Calculated properties

Formula & Symmetry & Case & Method & IP [eV] \\
\hline
GaAlNP & P3m1 & (11-20) surface, 3.5 Å film & LAK & 5.88 \\